compound	symmetry	theory	result
Rb2SeCl4I2	I4/mmm	DFT-PBEsol	electron effective mass m* 0.28 m_e
rhombohedral Se	R-3	HSE06+D3	lowest optical phonon frequency at Γ (imaginary shown as negative) 60.12 1/cm